DFT results

Cu2MnO4 (I41/amd) was studied in HSE06 hybrid DFT, where its computed bandgap equals 1.4 eV.